First-principles data

HSE06 predicts that ZnCd4S5 [I-4] has a ΔEf of -0.78 eV per atom. r2SCAN+rVV10 gives TaNi5 [C2/m] a ΔEf of -0.20 eV per atom. LDA gives Pd3AgCu2 [P-3m1, trigonal] (remark: doubtful: it includes the strain energy of another functional's geometry) a ΔEf of -0.03 eV per atom. PET-MAD-S 1.6 (machine-learned potential) predicts that Ba6Mg6As5PH6 [P31m, trigonal] has a ΔEf of -0.98 eV per atom. HSE06 gives Sc3InGa4O12 [C2/m, monoclinic] a ΔEf of -2.58 eV per atom. MACE-MPA-0 (machine-learned potential) gives Nb5Pd4As4 [I4/m, tetragonal] a ΔEf of -0.53 eV per atom. r2SCAN predicts that a two-dimensional structure of Mg2SeI2 [P-3m1, trigonal] (1L) (remark: doubtful: it includes the strain energy of another functional's geometry) has a ΔEf of -1.38 eV per atom. r2SCAN+rVV10 predicts that ZrCoPt2 [I4/mmm, tetragonal] has a ΔEf of -0.81 eV per atom.